DFT results

[r2SCAN+rVV10] unsupported 8-cation-layer (101) slab cleaved from ferroelectric o-ZrO2 (Pca21), polar axis c, with 1 × (3 O replaced by 2 N) on each face per 37 Å² cell, faces named by its polarization as cut (remark: not checked against measurements; the film left that phase as it relaxed, and what it became depends on the search): mean Bader charge of the cations in cation layer 1 from the face the polarization points toward = 2.47 e, mean Bader charge of the cations in cation layer 2 from the face the polarization points toward = 2.57 e, mean Bader charge of the cations in cation layer 3 from the face the polarization points toward = 2.67 e, mean Bader charge of the cations in cation layer 4 from the face the polarization points toward = 2.68 e, mean Bader charge of the cations in cation layer 5 from the face the polarization points toward = 2.68 e, mean Bader charge of the cations in cation layer 6 from the face the polarization points toward = 2.66 e